DFT results

Task: estimate the r2SCAN+rVV10 result for Sr3Hg9TeS11 in C2.
Answer: bulk modulus 35 GPa